| compound | symmetry | system | theory | remark | result | experimental value |
|---|---|---|---|---|---|---|
| CaLaSi2 | Cmcm | - | r2SCAN+D3(BJ) | - | density of electronic states g(E) within roughly 0.2 eV on either side of the Fermi level 0.487 states/eV per atom | - |
| Cd8Zn2SeS7Te2 | C2 | - | SevenNet-0 (machine-learned potential) | - | Voigt–Reuss–Hill shear modulus 13.83 GPa; Hill-averaged Young's modulus 37.89 GPa; ω_max(Γ) of the simulation cell 262.4 cm-1; alloy formation enthalpy from the Imm2 parent compounds Cd4ZnS4Te and Cd4ZnSe4Te 0.673 meV per atom; Voigt-Reuss-Hill Poisson ratio ν_VRH 0.370; polycrystalline longitudinal sound velocity 3.702 km s⁻¹ | - |
| Y3Pd8Au | Cm | Ag at the Pd position (Ag_{Pd}) (site 4 of 4), 1 in 24 | r²SCAN | doubtful: the cells may differ in a second way, such as a distortion that only some of them made, so their differences needn't come from the stated change | density of electronic states g(E) within roughly 0.4 eV on either side of the Fermi level 0.412 states/eV per atom | - |
| AgAuAsPO4 | Pm | - | r2SCAN+D3(BJ) | - | ΔHf -0.96 eV/atom | - |
| Ba2MgCu3As4 | P-4m2 | neutral As vacancy (site 2 of 3), 30-atom cell | r²SCAN | - | average displacement of first-nearest-neighbor atoms away from the defect site 0.171 Å; largest displacement magnitude among host-lattice atoms 0.177 Å | - |
| NiCu2Sn4 | R-3m | Co at the Cu position (Co_{Cu}), 1 in 8 | HSE | doubtful: it includes the strain energy of another functional's geometry | substitutional energy 0.34 eV | - |
| Si2CGe(100) surface | C2 | 12.0 Å film | HSE | - | computed Eg 0.70 eV | - |
| rhombohedral aluminum fluoride | - | Cl at the F position (Cl_{F}), 1 in 24 | DFT-LDA | doubtful: it includes the strain energy of another functional's geometry | substitutional energy 3.99 eV | - |
| RuIrPd(11-20) surface | P3m1 | 6.8 Å film | r²SCAN | - | E_surf 2.69 J m⁻² | - |
| MnGaSn(001) surface | I4/mmm | 12.2 Å film | DFT-LDA | - | net spin moment 0.66 μB/atom | - |
| Fe2Co3Pd3 | P-4m2 | Ru substituting for Co (next to 2 Co, 4 Fe and 6 Pd), 1 in 12 | BEEF-vdW | - | density of electronic states g(E) within roughly 0.4 eV on either side of the Fermi level 0.868 states/eV per atom; DOS spin polarization near EF -49.07 %; net μ_spin per cell 46.16 μ_B; maximum spin magnetic moment on a single atom 3.010 μ_B | - |
| FePd6Al | P4/mmm | Pb at the Al position (Pb_{Al}), 1 in 4 | rMS-RPBEl | - | density of electronic states g(E) within roughly 0.4 eV on either side of the Fermi level 0.745 states/eV per atom; DOS spin polarization near EF -13.57 %; net μ_spin per cell 18.57 μ_B; maximum spin magnetic moment on a single atom 3.469 μ_B | - |
| MgAg3Zn3 | P63/m | - | HSE12 | - | computed Eg 0.00 eV | - |
| Ga7P3As4 | R3 | Bi at the As position (Bi_{As}) (site 2 of 2), 1 in 8 | vdW-DF2 | doubtful: it includes the strain energy of another functional's geometry | substitutional energy 1.20 eV | - |
| BaIrRhB2 | I-4m2 | S at the B position (S_{B}), 1 in 10 | r2SCAN+SOC | - | density of electronic states g(E) within roughly 0.4 eV on either side of the Fermi level 0.299 states/eV per atom | - |
| Zn2CdO3(110) surface | Cmc21 | 10.1 Å film | SevenNet-l3i5 (machine-learned potential) | - | E_surf 0.80 J m⁻² | - |
| LaH2Cl | R-3m | 2D sheet, 1 layer | r2SCAN+D3(BJ) | - | electron band mass 1.71 m0 | - |
| Mn2GeBr6 | C2/m | 2D sheet, 1 layer | rMS-RPBEl | - | net spin moment 1.11 μB/atom | - |
| NbW(110) surface | Amm2 | 7.8 Å film | r²SCAN | - | computed Eg 0.00 eV | - |
| yttrium hexaboride | Pm-3m | Sb at the Y position (Sb_{Y}), 1 in 8 | r2SCAN-L | doubtful: it includes the strain energy of another functional's geometry | substitutional energy 6.84 eV | - |
| osmium disilicide | Cmce | Co at the Os position (Co_{Os}) (site 1 of 2), 1 in 16 | HSE | - | computed width of the largest electronic gap close to EF 0.554 eV; computed occupied-unoccupied gap 0.364 eV; net μ_spin per cell 1 μ_B; maximum spin magnetic moment on a single atom 1.003 μ_B | undoped OsSi2 (β-FeSi2 type, orthorhombic, Cmce): band gap = 1.4 eV (300 K, indirect) |
| Ti2RuPt5 | Pbam | neutral Ru-on-Pt antisite (site 3 of 3), 32-atom cell | HSEsol | - | density of electronic states g(E) within roughly 0.4 eV on either side of the Fermi level 0.401 states/eV per atom | - |
| Y2Sc6Sb7As | Imm2 | - | GGA-PBEsol | - | atomic volume 24.9 Å^3/atom | - |
| TaCo6Al | P-6m2 | - | r2SCAN+rVV10 | - | density of electronic states g(E) within roughly 0.4 eV on either side of the Fermi level 0.963 states/eV per atom; DOS spin polarization near EF -66.96 %; maximum spin magnetic moment on a single atom 1.364 μ_B | - |
| Zr4CO | Pnc2 | neutral O-site vacancy (V_{O}), 24-atom cell, from the pure elements | MS-PBEl | doubtful: it includes the strain energy of another functional's geometry | ΔEf 5.57 eV | - |
| FrCrSe2 | - | (11-20) film, about 8 Å thick (on the ordered crystal's own axes) | HISS | - | computed Eg 1.45 eV | - |
| Ti2NbPd8 | C2/m | - | MACE-MPA-0 (machine-learned potential) | - | bulk modulus 167 GPa | - |
| SrPt6Ga4 | P-6m2 | neutral Ga vacancy (9-fold site), 33-atom cell, from the pure elements | optPBE-vdW | doubtful: it includes the strain energy of another functional's geometry | ΔEf 1.10 eV | - |
| Ca2Pt3CuAl4 | P-4m2 | neutral Ca-on-Pt antisite (4-fold site), 30-atom cell, from the pure elements | DFT-LDA | doubtful: it includes the strain energy of another functional's geometry | ΔEf 3.02 eV | - |
| trirutile zinc tantalate | - | Zr at the Ta position (Zr_{Ta}), 1 in 8 | PET-OMAD-S (machine-learned potential) | - | substitutional energy 0.40 eV | - |
| Cu8Al | I4/mmm | - | EAM (force field) | - | atomic volume 12.0 Å^3/atom | - |
| MoPd2Ge3(010) surface | Pmc21 | 9.3 Å film | r²SCAN | - | E_surf 2.20 J m⁻² | - |